Compound	Symmetry	System	Method	Remark	Φ [eV]
nickel disilicide	No. 225	suspended (100)-oriented film, 1.26 nm in thickness,, 9-layer slab, Si-terminated on both sides	RPBE on rescaled r2SCAN geometries	this method missed its lab check on elements' work functions	4.63